{"formula": "Mg-Y-Au-Cu compound Mg3Y3AuCu2", "sg": "P-62m", "case": "(10-10)-oriented surface, slab thickness = 19.2 Å", "xc": "PET-OMAD-S (machine-learned potential)", "γ_surf [J/m^2]": 1.09}
{"formula": "barium magnesium bismuth hydride BaMgBiH", "sg": "P3m1", "case": "(11-20)-oriented surface, slab thickness = 7.2 Å", "xc": "r2SCAN", "γ_surf [J/m^2]": 0.61}
{"formula": "RuRhAlSi", "sg": "F-43m", "case": "(110) surface, 4.2 Å film", "xc": "vdW-DF3-opt1", "remark": "doubtful: it includes the strain energy of another functional's geometry", "γ_surf [J/m^2]": 2.08}
{"formula": "AgAl8", "sg": "I4/mmm", "case": "(100) surface, 12.8 Å film", "xc": "EAM (force field)", "γ_surf [J/m^2]": 1.07}
{"formula": "Cs2RbAsF6(110) surface", "sg": "Fm-3m", "case": "slab thickness = 13.3 Å", "xc": "HISS+SOC", "remark": "doubtful: it includes the strain energy of another functional's geometry", "γ_surf [J/m^2]": 0.04}
{"formula": "Ni-Cu-Al compound NiCuAl2", "sg": "P4/mmm", "case": "(110)-oriented surface, slab thickness = 8.2 Å", "xc": "SCAN+rVV10", "remark": "doubtful: it includes the strain energy of another functional's geometry", "γ_surf [J/m^2]": 1.77}
{"formula": "TiRu2Si", "sg": "Fm-3m", "case": "(110) surface, 18.9 Å film", "xc": "mBEEF", "remark": "doubtful: it includes the strain energy of another functional's geometry", "γ_surf [J/m^2]": 2.69}
{"formula": "Ga4AlPSb4(11-20) surface", "sg": "R3m", "case": "slab thickness = 6.4 Å", "xc": "LDA", "remark": "doubtful: it includes the strain energy of another functional's geometry", "γ_surf [J/m^2]": 0.68}
{"formula": "Ta-Mo compound Ta2Mo", "sg": "I4/mmm", "case": "(110)-oriented surface, slab thickness = 11.3 Å", "xc": "LDA", "remark": "doubtful: it includes the strain energy of another functional's geometry", "γ_surf [J/m^2]": 3.08}
{"formula": "V-W-Mo compound V3W3Mo2", "sg": "Immm", "case": "(100)-oriented surface, slab thickness = 7.7 Å", "xc": "r2SCAN", "γ_surf [J/m^2]": 3.60}
{"formula": "niobium rhodium indium antimonide Nb2Rh2InSb", "sg": "I-42d", "case": "(110)-oriented surface, slab thickness = 8.7 Å", "xc": "HSE06", "remark": "doubtful: it includes the strain energy of another functional's geometry", "γ_surf [J/m^2]": 2.06}
{"formula": "gallium aluminum phosphide GaAlP2", "sg": "C2/m", "case": "(100)-oriented surface, slab thickness = 19.3 Å", "xc": "LDA", "remark": "doubtful: it includes the strain energy of another functional's geometry", "γ_surf [J/m^2]": 0.62}
{"formula": "barium calcium selenide BaCa3Se4", "sg": "P4/mmm", "case": "(110)-oriented surface, slab thickness = 12.2 Å", "xc": "rev-vdW-DF2", "remark": "doubtful: it includes the strain energy of another functional's geometry", "γ_surf [J/m^2]": 0.40}
{"formula": "potassium lithium fluoride KLi2F3", "sg": "I4/mmm", "case": "(100)-oriented surface, slab thickness = 3.8 Å", "xc": "r2SCAN", "γ_surf [J/m^2]": 0.49}
{"formula": "scandium ruthenium phosphide ScRu2P2", "sg": "I4/mmm", "case": "(100)-oriented surface, slab thickness = 4.0 Å", "xc": "HISS", "remark": "doubtful: it includes the strain energy of another functional's geometry", "γ_surf [J/m^2]": 2.23}
{"formula": "Y-Pt-Pd-In compound Y3PtPd2In3", "sg": "P-62m", "case": "(10-10)-oriented surface, slab thickness = 6.6 Å", "xc": "HSE06", "remark": "doubtful: it includes the strain energy of another functional's geometry", "γ_surf [J/m^2]": 1.33}
{"formula": "iridium boride Ir2B3", "sg": "P63/mmc", "case": "(10-10)-oriented surface, slab thickness = 8.0 Å", "xc": "PBEsol", "γ_surf [J/m^2]": 1.96}
{"formula": "Cd4ZnSe2Te3(010) surface", "sg": "Imm2", "case": "slab thickness = 4.4 Å", "xc": "MACE-MPA-0 (machine-learned potential)", "γ_surf [J/m^2]": 0.17}
{"formula": "RaAs2O6(10-11) surface", "sg": "P-31m", "case": "slab thickness = 7.0 Å", "xc": "BEEF-vdW", "remark": "doubtful: it includes the strain energy of another functional's geometry", "γ_surf [J/m^2]": 0.38}
{"formula": "Mg2SeTe(11-20) surface", "sg": "R3m", "case": "slab thickness = 10.9 Å", "xc": "HSE12", "remark": "doubtful: it includes the strain energy of another functional's geometry", "γ_surf [J/m^2]": 0.37}
{"formula": "Fe-Ga compound Fe5Ga", "sg": "C2/m", "case": "(100)-oriented surface, slab thickness = 10.3 Å", "xc": "MACE-MPA-0 (machine-learned potential)", "γ_surf [J/m^2]": 2.47}
{"formula": "Mo2Ru3Ni", "sg": "P3m1", "case": "(11-20) surface, 6.8 Å film", "xc": "r2SCAN+rVV10", "γ_surf [J/m^2]": 3.22}
{"formula": "SnSi3CGe3(11-20) surface", "sg": "R3m", "case": "slab thickness = 9.6 Å", "xc": "PBEsol", "γ_surf [J/m^2]": 1.19}
{"formula": "Y-Pd-Ni-In compound YPdNiIn", "sg": "F-43m", "case": "(110)-oriented surface, slab thickness = 9.3 Å", "xc": "PBEsol", "γ_surf [J/m^2]": 1.15}
{"formula": "Ta2NbAsP2(010) surface", "sg": "Amm2", "case": "slab thickness = 10.0 Å", "xc": "MACE-MPA-0 (machine-learned potential)", "γ_surf [J/m^2]": 2.16}
{"formula": "Au-Ag-Cu-In compound Au3Ag2CuIn2", "sg": "Cm", "case": "(010)-oriented surface, slab thickness = 7.5 Å", "xc": "HSE06", "remark": "doubtful: it includes the strain energy of another functional's geometry", "γ_surf [J/m^2]": 0.58}
{"formula": "Y-Pt-Ag compound YPtAg", "sg": "Cmcm", "case": "(010)-oriented surface, slab thickness = 9.5 Å", "xc": "HSE06", "remark": "doubtful: it includes the strain energy of another functional's geometry", "γ_surf [J/m^2]": 1.53}
{"formula": "Tl3SeF(010) surface", "sg": "P21/m", "case": "slab thickness = 8.5 Å", "xc": "PBEsol", "γ_surf [J/m^2]": 0.16}
{"formula": "Sc-Zr-Ni compound Sc4ZrNi5", "sg": "P4/mmm", "case": "(110)-oriented surface, slab thickness = 4.4 Å", "xc": "r2SCAN+rVV10", "γ_surf [J/m^2]": 1.52}
{"formula": "Co-Pt compound CoPt8", "sg": "I4/mmm", "case": "(100)-oriented surface, slab thickness = 12.4 Å", "xc": "HSE06", "remark": "doubtful: it includes the strain energy of another functional's geometry", "γ_surf [J/m^2]": 2.22}
{"formula": "Mg-Sc-Ir compound MgSc2Ir", "sg": "P4/mmm", "case": "(110)-oriented surface, slab thickness = 8.8 Å", "xc": "PET-OMAD-S (machine-learned potential)", "γ_surf [J/m^2]": 1.13}
{"formula": "tristrontium dibismuthide (Sr3Bi2)", "sg": "R-3c", "case": "(10-11)-oriented surface, slab thickness = 10.4 Å", "xc": "r2SCAN", "γ_surf [J/m^2]": 0.51}